Calculated properties

compound, case, theory, remark, bond cleavage energy at 0 K [eV]
cleavage of the Zr(OH)2–O bond in gas-phase ZrO(OH)2, -, r2SCAN-D4//ωB97X-D3(BJ), not checked against measurements; a ground state's spin is unsure, 7.50
cleavage of the CF3CHF–F bond in gas-phase C2HF5, parent molecule: pentafluoroethane, CCSD(T)//ωB97X-D3(BJ), not checked against measurements, 5.04
gas-phase dissociation SiH3(tBu) → SiH2(tBu) + H, -, PBE0-D3(BJ)//ωB97X-D3(BJ), not checked against measurements, 3.73
the gas-phase dissociation MgCp(NHMe) → MgCp + NHMe, -, B2GP-PLYP-D3(BJ)//ωB97X-D3(BJ), not checked against measurements, 3.14
reaction W(CO)5(N2)(g) → W(CO)5(g) + N2(g), -, B2GP-PLYP-D3(BJ)//ωB97X-D3(BJ), not checked against measurements, 1.12
gas-phase dissociation AlBr3(PMe3) → AlBr2(PMe3) + Br, -, ωB97M-V//ωB97X-D3(BJ), not checked against measurements, 4.55
the gas-phase dissociation NbEtCl4 → NbEtCl3 + Cl, -, PBE0-D3(BJ)//ωB97X-D3(BJ), not checked against measurements, 3.17
cleavage of the NbF–F bond in gas-phase NbF2, -, ωB97M-V//ωB97X-D3(BJ), not checked against measurements, 6.58